Simulation summary

formula  space group  case  functional  remark  result
α-cristobalite SiO2(101) surface with 4.9 single silanol groups per nm²  -  O atom (in C3H9O3Si; bonded to C and O; accepting an H bond from O) of the adsorbed product of the step O-SiMe3* + O3 → O-SiMe2(CH2-OOOH)* (earlier: SiMe3(NMe2) binds at O-H and loses NMe2 as HNMe2), 0.61 nm⁻² coverage  PBEsol ΔSCF on r2SCAN+rVV10 geometries  not checked against measurements; the product may have lower forms  core-level O 1s binding-energy shift (relative to O bonded to O in gaseous O3) -2.24 eV
SiO2 on Si3N4 (model 2)  -  O atom (bonded to 3 Si at 1.80 to 1.86 Å; 1.8 Å from the defect's centre; 2.1 Å into the amorphous Si3N4 from the interface) at a Si dangling bond (backed by three N) (charge +1; 2.0 Å into the amorphous Si3N4 from the interface) in a stack  r2SCAN ΔSCF on HSE06 geometries  atoms' shifts narrowly missed their lab check; one small model of the interface  core-level O 1s binding-energy shift (relative to the same atom without the defect) 2.14 eV
HfO2 on GaN(0001)  -  O atom (bonded to 1 Ga at 1.83 Å and 1 Hf at 1.94 Å with an angle of 161°; 1.0 Å into the amorphous HfO2 from the interface at the Ga face (0001) of GaN) in a stack  PBEsol ΔSCF on HSE06 geometries  atoms' shifts narrowly missed their lab check; one small model of the interface  core-level O 1s binding-energy shift (relative to the mean line inside the amorphous HfO2) -0.62 eV; initial-state part of the O 1s shift (relative to the mean line inside the amorphous HfO2) -0.49 eV; final-state (screening) part of the O 1s shift (relative to the mean line inside the amorphous HfO2) -0.13 eV
m-HfO2(001) on a-SiO2  -  O atom (bonded to 1 H at 0.96 Å, 1 Si at 1.83 Å and 1 Hf at 2.19 Å; bonded to the added H; 0.7 Å into the amorphous SiO2 from the interface) at interstitial H (charge +1; 1.5 Å into the amorphous SiO2 from the interface) in a stack  PBEsol ΔSCF on HSE06 geometries  atoms' shifts narrowly missed their lab check; one small model of the interface; includes this model's interface dipole  core-level O 1s binding-energy shift (relative to the mean line inside the monoclinic HfO2 without the defect) 2.26 eV; initial-state part of the O 1s shift (relative to the mean line inside the monoclinic HfO2 without the defect) 0.97 eV; final-state (screening) part of the O 1s shift (relative to the mean line inside the monoclinic HfO2 without the defect) 1.29 eV
am-InGaZnO4  -  O atom (neighbours Zn at 1.85 Å (which has 3 O), Ga at 1.92 Å (4 O), Zn at 2.14 Å (4 O), In at 2.41 Å (6 O); 1.92 Å from the defect) at an O vacancy (charge +2; the missing O was bonded to 1 Ga and 2 Zn; nearest metals Zn at 2.0 Å, Zn at 2.0 Å, Ga at 2.6 Å, Ga at 2.9 Å and In at 3.7 Å)  r2SCAN ΔSCF  not checked against measurements; a learned potential made the glass; includes a lasting rearrangement of the glass; without the cell's charged background, about 0.2 eV higher per unit of positive charge  core-level O 1s binding-energy shift (relative to its element's mean in the defect-free film) 0.25 eV
clean RuAl(110) surface  -  O atom (in O3Ru; bonded to Ru, and to Al and Ru of the surface) of reacted RuO4 (split into O2Ru (on Al and Ru) and 2 × O (on Al and Ru)), 1.00 nm⁻² coverage  PBEsol ΔSCF on r2SCAN+rVV10 geometries  not checked against measurements; other products may be lower  core-level O 1s binding-energy shift (relative to O bonded to Ru in gaseous RuO4, after adding the adsorbate-free surface's work function) -4.38 eV
amorphous ternary oxide containing indium and zinc in a mole ratio of 1 to 3  -  hydroxyl's O at an O vacancy holding two H (charge +2)  r2SCAN ΔSCF  a learned potential made the glass; without the cell's charged background, about 0.2 eV higher per unit of positive charge  core-level O 1s binding-energy shift (relative to its element's mean in the defect-free film, mean over 4 sites) 1.48 eV; core-level O 1s binding-energy shift (relative to its element's mean in the defect-free film, lowest of 4 sites) 1.31 eV; core-level O 1s binding-energy shift (relative to its element's mean in the defect-free film, highest of 4 sites) 1.57 eV
amorphous In-Ga oxide (In:Ga = 3:1)  -  O atom (neighbours Ga at 1.85 Å (which has 5 O), Ga at 1.92 Å (5 O), In at 2.19 Å (6 O)), defect-free, quenched sample 4  r2SCAN ΔSCF  not checked against measurements; a learned potential made the glass  core-level O 1s binding-energy shift (relative to its element's mean in the defect-free film) -0.52 eV
α-Al2O3  R-3c  interstitial O next to interstitial O, charge 0, atom: O with 1 O at 1.38 Å and 2 Al at 1.75 to 1.80 Å, part of the defect  r2SCAN ΔSCF  such values missed their lab check  core-level O 1s binding-energy shift (relative to the perfect crystal) 1.59 eV; initial-state part of the O 1s shift (relative to the perfect crystal) 1.41 eV; final-state (screening) part of the O 1s shift (relative to the perfect crystal) 0.18 eV
monoclinic HfZrO4  Pc  N-for-O substitution (NO), polar orthorhombic phase, Hf and Zr in alternate (001) planes, charge +3, on the O site with 2 Zr at 2.04 to 2.16 Å and 1 Hf at 2.13 Å, atom: O with 1 N at 1.45 Å, 2 Hf at 2.13 to 2.22 Å and 1 Zr at 2.58 Å, 1.4 Å from the defect  PBEsol ΔSCF on r2SCAN geometries  such values missed their lab check  core-level O 1s binding-energy shift (relative to the same site in the perfect crystal) 2.85 eV; core-level O 1s binding-energy shift (relative to the mean over O's sites in the perfect crystal) 2.62 eV
dimerized (100) surface of Si0.5Ge0.5 with (2×1) periodicity and one hydrogen atom adsorbed on each dimer atom  -  O atom (in ClOS; bonded to S, and to Si of the surface) of reacted SOCl2 (split into ClOS (on Si) and Cl (on Ge)), 0.82 nm⁻² coverage  PBEsol ΔSCF on r2SCAN+rVV10 geometries  not checked against measurements; one random arrangement of the alloy; other products may be lower  core-level O 1s binding-energy shift (relative to O bonded to S in gaseous SOCl2) -2.32 eV
wurtzite BeO  P63mc  O vacancy defect paired with a H interstitial (v_{O}–H_{i}), charge -1, atom: O with 4 Be at 1.58 to 1.70 Å, 2.0 Å from the defect  HSE06 ΔSCF on r2SCAN geometries  such values missed their lab check  core-level O 1s binding-energy shift (relative to the perfect crystal) -1.15 eV
amorphous ternary oxide containing indium and gallium in a mole ratio of 1 to 5  -  O atom (neighbours Ga at 1.81 Å (which has 4 O), Ga at 1.92 Å (3 O), In at 2.12 Å (5 O); 2.17 Å from the defect) at an O vacancy (charge 0; the missing O was bonded to 4 Ga; nearest metals Ga at 1.3 Å, Ga at 1.6 Å, Ga at 2.3 Å, Ga at 2.3 Å and Ga at 3.4 Å)  r2SCAN ΔSCF  not checked against measurements; a learned potential made the glass  core-level O 1s binding-energy shift (relative to its element's mean in the defect-free film) -0.02 eV
cubic Y2O3  Ia-3  Si-for-Y substitution (SiY), charge +1, on the Y site with 6 O at 2.25 to 2.33 Å, atom: O with 1 Si at 1.69 Å and 3 Y at 2.44 to 2.50 Å, 1.7 Å from the defect  r2SCAN ΔSCF  such values missed their lab check  core-level O 1s binding-energy shift (relative to the perfect crystal) 1.43 eV; initial-state part of the O 1s shift (relative to the perfect crystal) 1.02 eV; final-state (screening) part of the O 1s shift (relative to the perfect crystal) 0.41 eV
amorphous InGaZnO_x (In/Ga/Zn molar ratio 2/1/1)  -  O atom (neighbours In at 2.06 Å (which has 5 O), In at 2.10 Å (5 O), In at 2.13 Å (6 O); 2.87 Å from the defect) at an O vacancy holding one H (charge -1; as H on metal; the missing O was bonded to 3 In and 1 Ga; nearest metals In at 1.8 Å, In at 2.4 Å, Ga at 2.6 Å, In at 3.5 Å and In at 3.6 Å)  HSE06 ΔSCF on r2SCAN geometries  not checked against measurements; a learned potential made the glass; it may ionize in a larger cell; metals trap two of the electrons, and in HSE06 such forms are almost never as stable as charge +1; includes a lasting rearrangement of the glass; without the cell's charged background, about 0.2 eV higher per unit of positive charge  core-level O 1s binding-energy shift (relative to its element's mean in the defect-free film) -0.50 eV
hydroxylated m-HfO2(-111) slab with 2.3 singly coordinated and 2.3 bridge-bonded OH groups per nm² of surface  -  O atom (in C6H18HfN3O3; bonded to H and O; donating an H bond to O) of the adsorbed product of the step O-Hf(NMe2)3* + O3 → O-Hf(NMe2)2(NMeCH2-OOOH)* (earlier: Hf(NMe2)4 binds at O-H and loses NMe2 as HNMe2), 0.76 nm⁻² coverage  HSE06 ΔSCF on r2SCAN+rVV10 geometries  not checked against measurements; the product may have lower forms; less sure, as electrons probably drifted into a level that the hole pulls down  core-level O 1s binding-energy shift (relative to O bonded to O in gaseous O3) -2.95 eV
amorphous ternary oxide containing indium and zinc in a mole ratio of 1 to 5  -  O atom (of a hydroxyl; neighbours Zn at 2.02 Å (which has 4 O), Zn at 2.04 Å (4 O), Zn at 2.20 Å (5 O); H at 0.972 Å; 0.97 Å from the defect) at interstitial H (charge +1; as a hydroxyl; nearest metals Zn at 2.4 Å, Zn at 2.4 Å, Zn at 2.6 Å, Zn at 2.7 Å and Zn at 2.7 Å)  HSE06 ΔSCF on r2SCAN geometries  a learned potential made the glass; without the cell's charged background, about 0.2 eV higher per unit of positive charge  core-level O 1s binding-energy shift (relative to its element's mean in the defect-free film) 1.91 eV
bixbyite In2O3  Ia-3  Ag on In's site, charge 0, on the In site with 6 O at 2.13 to 2.23 Å, atom: O with 3 In at 2.06 to 2.13 Å and 1 Ag at 2.53 Å, 2.5 Å from the defect  r2SCAN ΔSCF  such values missed their lab check  core-level O 1s binding-energy shift (relative to the perfect crystal) -0.62 eV; initial-state part of the O 1s shift (relative to the perfect crystal) -0.68 eV; final-state (screening) part of the O 1s shift (relative to the perfect crystal) 0.06 eV
2H-WSe2  P63/mmc  O on Se's site next to P on Se's site, 2H polytype, at the measured lattice, charge -1, atom: O with 3 W at 2.07 to 2.08 Å, part of the defect  PBEsol ΔSCF on r2SCAN geometries  such values missed their lab check  core-level O 1s binding-energy shift (relative to O on Se's site at charge 0) -0.46 eV
amorphous InGaZnO_x (In/Ga/Zn molar ratio 2/1/2)  -  O atom (neighbours Zn at 1.91 Å (which has 4 O), Zn at 1.99 Å (3 O), In at 2.10 Å (6 O), Zn at 2.13 Å (5 O); 2.97 Å from the defect) at interstitial H (charge -1; as H on metal; nearest metals Zn at 1.6 Å, Zn at 1.7 Å, Ga at 2.8 Å, Zn at 3.3 Å and Ga at 3.3 Å)  r2SCAN ΔSCF  not checked against measurements; a learned potential made the glass; usually not the lowest form at this charge; without the cell's charged background, about 0.2 eV higher per unit of positive charge  core-level O 1s binding-energy shift (relative to its element's mean in the defect-free film) 0.11 eV
beta-Ga2O3  C2/m  Te-for-O substitution (TeO), charge 0, on the O site with 3 Ga at 1.84 to 1.94 Å, atom: O with 4 Ga at 1.87 to 2.13 Å, 4.3 Å from the defect  r2SCAN ΔSCF  such values missed their lab check  core-level O 1s binding-energy shift (relative to the same site in the perfect crystal) 0.24 eV; core-level O 1s binding-energy shift (relative to the mean over O's sites in the perfect crystal) 0.34 eV; initial-state part of the O 1s shift (relative to the same site in the perfect crystal) 0.19 eV; final-state (screening) part of the O 1s shift (relative to the same site in the perfect crystal) 0.05 eV
Al2SiO5 on GaN(0001)  -  O atom (bonded to 1 Si at 1.64 Å and 2 Al at 1.75 to 1.94 Å; 1.3 Å into the amorphous Al2SiO5 from the interface at the N face (000-1) of GaN) in a stack  HSE06 ΔSCF  atoms' shifts narrowly missed their lab check; one small model of the interface  core-level O 1s binding-energy shift (relative to the mean line inside the amorphous Al2SiO5) 0.13 eV
baddeleyite (ZrO2)  -  Pt-for-Zr substitution (PtZr), charge 0, atom: O with 3 Zr at 2.07 to 2.13 Å, 2.9 Å from the defect  r2SCAN ΔSCF  such values missed their lab check  core-level O 1s binding-energy shift (relative to the same site in the perfect crystal) -0.66 eV; core-level O 1s binding-energy shift (relative to the mean over O's sites in the perfect crystal) -0.44 eV; initial-state part of the O 1s shift (relative to the same site in the perfect crystal) -0.65 eV; final-state (screening) part of the O 1s shift (relative to the same site in the perfect crystal) -0.01 eV
amorphous HfO2 layer between (110)-oriented tungsten electrodes with an additional 6.2 oxygen atoms per square nanometre  -  O atom (bonded to 2 W at 2.15 to 2.16 Å and 2 Hf at 2.21 to 2.35 Å; 1.6 Å into the amorphous HfO2 from the electrode's outer plane) in a stack  LAK ΔSCF on r2SCAN geometries  atoms' shifts narrowly missed their lab check; one small model of the interface; the stack has a lower, rebuilt form; the shift's zero is unsure by a few tenths of an eV  core-level O 1s binding-energy shift (relative to the mean line 3 to 5.5 Å from the metal in the amorphous HfO2) -0.52 eV
stack of HfO2 (monoclinic, (010) orientation) between TiN(001) electrodes with its oxygen content raised by 3.7 atoms/nm²  -  added O atom (bonded to 5 Ti at 2.05 to 2.29 Å; 2.3 Å into the electrode from the electrode's outer plane) at interstitial O (2.3 Å into the electrode from the electrode's outer plane) in a stack  LAK ΔSCF on r2SCAN geometries  atoms' shifts narrowly missed their lab check; one small model of the interface; includes a wider rearrangement of the stack; atoms move off their sites; the shift's zero is unsure by a few tenths of an eV; includes this model's interface dipole  core-level O 1s binding-energy shift (relative to the mean line 3 to 5.5 Å from the metal in the monoclinic HfO2(010) without the defect) -0.23 eV
(001)Si/HfSiO4 structure  -  O atom (bonded to 2 Si at 1.64 to 1.65 Å with an angle of 141°; 4.1 Å from the defect's centre; 0.1 Å into the Si from the interface) at a Si dangling bond (backed by three Si) (charge 0; spin moment 1 μB; 0.7 Å into the Si from the interface) in a stack  PBEsol ΔSCF on HSE06 geometries  atoms' shifts narrowly missed their lab check; one small model of the interface; the mean of any spin-split line; includes this model's interface dipole  core-level O 1s binding-energy shift (relative to the mean line inside the amorphous HfSiO4 without the defect) -0.39 eV
SiO2/Si(001) interface at a compressive biaxial strain of 1.5%  -  O atom (bonded to 2 Si at 1.61 Å with an angle of 134°; 2.7 Å into the amorphous SiO2 from the interface) in a stack  HSE06 ΔSCF  atoms' shifts narrowly missed their lab check; one small model of the interface  core-level O 1s binding-energy shift (relative to the mean line inside the amorphous SiO2) -0.04 eV
amorphous InGaZnO_x (In/Ga/Zn molar ratio 1/1/4)  -  O atom (neighbours Ga at 1.85 Å (which has 3 O), Ga at 1.90 Å (4 O), In at 2.14 Å (5 O); 2.93 Å from the defect) at an O vacancy holding one H (charge -1; as H on metal; the missing O was bonded to 1 Ga and 3 Zn; nearest metals Ga at 1.7 Å, Zn at 2.0 Å, Zn at 2.5 Å, Zn at 2.6 Å and Zn at 3.3 Å)  HSE06 ΔSCF on r2SCAN geometries  not checked against measurements; a learned potential made the glass; it may ionize in a larger cell; metals trap two of the electrons, and in HSE06 such forms are almost never as stable as charge +1; includes a lasting rearrangement of the glass; without the cell's charged background, about 0.2 eV higher per unit of positive charge  core-level O 1s binding-energy shift (relative to its element's mean in the defect-free film) -0.21 eV
amorphous HfO2 on amorphous InGa3Zn2O8  -  O atom (bonded to 1 H at 0.97 Å, 1 Ga at 1.84 Å and 1 In at 2.19 Å; bonded to the added H; 2.3 Å into the amorphous InGa3Zn2O8 from the interface) at C on O's site with added H (charge +4; spin moment 1 μB; 1.0 Å into the amorphous InGa3Zn2O8 from the interface) in a stack  r2SCAN ΔSCF on HSE06 geometries  atoms' shifts narrowly missed their lab check; one small model of the interface; the mean of any spin-split line; includes a wider rearrangement of the stack; atoms move off their sites; a lower structure may be missing  core-level O 1s binding-energy shift (relative to the mean line inside the amorphous InGa3Zn2O8 without the defect) 2.24 eV
amorphous ternary oxide containing indium and zinc in a mole ratio of 1 to 1  -  O atom (neighbours Zn at 1.95 Å (which has 5 O), Zn at 1.98 Å (4 O), Zn at 2.07 Å (5 O), In at 2.24 Å (6 O)), undefected host, quenched structure no. 2  HSE06 ΔSCF on r2SCAN geometries  not checked against measurements; a learned potential made the glass  core-level O 1s binding-energy shift (relative to its element's mean in the defect-free film) -0.36 eV
amorphous ternary oxide containing gallium and zinc in a mole ratio of 1 to 2  -  O atom (neighbours Ga at 1.86 Å (which has 4 O), Zn at 1.91 Å (4 O), Zn at 1.93 Å (4 O); 2.41 Å from the defect) at interstitial H (charge -1; as H on metal; nearest metals Zn at 1.6 Å, Zn at 1.6 Å, Zn at 2.6 Å, Zn at 2.8 Å and Zn at 3.5 Å)  LAK ΔSCF on r2SCAN geometries  not checked against measurements; a learned potential made the glass; usually not the lowest form at this charge; includes a lasting rearrangement of the glass; without the cell's charged background, about 0.2 eV higher per unit of positive charge  core-level O 1s binding-energy shift (relative to its element's mean in the defect-free film) -0.15 eV
amorphous Al2O3 on amorphous In3GaZn2O8  -  O atom (bonded to 2 Al at 1.75 to 1.77 Å and 1 Ga at 2.17 Å; 4.9 Å from the defect's centre; 1.8 Å into the amorphous Al2O3 from the interface) at an O vacancy (charge 0; 2.8 Å into the amorphous In3GaZn2O8 from the interface) in a stack  PBEsol ΔSCF on HSE06 geometries  atoms' shifts narrowly missed their lab check; one small model of the interface; includes a wider rearrangement of the stack  core-level O 1s binding-energy shift (relative to the same atom without the defect) 1.03 eV; initial-state part of the O 1s shift (relative to the same atom without the defect) 1.25 eV; final-state (screening) part of the O 1s shift (relative to the same atom without the defect) -0.22 eV